HSE06+D3 gives Ta2Se5 (Pmmn, No. 59) ((001) plane strained biaxially by -3%) a theoretical smallest direct gap of 1.153 eV, an energy relative to the unstrained cell of 14.07 meV/atom and a mean in-plane stress, positive in tension of -2.164 GPa.

r²SCANh predicts that Ta2BaS6 (C2/m, No. 12) has a theoretical smallest direct gap of 2.194 eV.

DD-r²SCANH gives C12H9NOS2 (P21/c, No. 14) a theoretical smallest direct gap of 4.665 eV.

DFT-LDA predicts that BeCd7S6Se2 (P3m1, No. 156) ((11-20) plane strained biaxially by -2%) has a theoretical smallest direct gap of 0.495 eV.